Simulation summary

[r²SCAN+rVV10] orthorhombic In₅As₃S₃ (Pmm2): density = 4.83 g/cm³, energy above competing phases = 55 meV/atom, cohesive energy = 3.37 eV/atom
[the RPA on parting layers (on PBEsol's orbitals, with r²SCAN+rVV10's spacing and relaxation)] trigonal magnesium aluminum selenide Mg₂Al₂Se₅ (P-3m1): exfoliation energy by the RPA = 10.1 meV/Å²
[r2SCAN meta-GGA] UAl5 (Cmmm): density = 5.62 g/cm³, energy above competing phases = 73 meV/atom, cohesive energy = 4.02 eV/atom, states at Fermi level = 0.62 per eV per atom
[DFT (PBEsol)] YTi7Nb8C16 (P-1): volume = 10.8 Å³ per atom
[r2SCAN meta-GGA] triclinic Ag₈CuHg₄Ge₃O₁₆ (P1) (remark: the magnetic order is undecided): net magnetic moment = 0.03 μB per atom
[HSE06 hybrid DFT] triclinic potassium bismuth oxide K₄Bi₂O₅ (P-1): theoretical least direct gap = 3.76 eV, theoretical band gap with spin-orbit coupling = 3.69 eV
[r2SCAN meta-GGA] RbMn4Se8 (R-3m): formation energy = -0.81 eV per atom
[HSE06 with spin-orbit coupling] 2H-LiNbSe₂: excess of the least direct gap over the band gap by HSE06 with spin-orbit coupling = 0.56 eV, narrowing of HSE06's band gap by spin-orbit coupling = 0.01 eV
[r²SCAN+rVV10] KCo2In9 (P6/mmm) (remark: the magnetic order is undecided): largest atomic moment = 0.53 μB, magnetisation = 0.00 T, size of the spin polarisation at Fermi level = 0.00 %, lead of parallel spins over the best other order = -3 meV per magnetic atom
[DFT (PBEsol)] hexagonal manganese silicide Mn₅Si₃ (P6₃/mcm): mean surface energy of the equilibrium shape = 2.404 J/m², flatness of the equilibrium shape = 1.16, elongation of the equilibrium shape = 1, formation energy of a 5 nm particle = -0.160 eV per atom
[DFT-LDA] orthorhombic titanium niobium carbide TiNb₃C₄ (Cmmm), (010) surface: surface energy = 1.85 J/m²
[r2SCAN meta-GGA] trigonal La₇CrTi₈Sb₈O₄₈ (P312), (10-11) surface: surface energy = 0.93 J/m²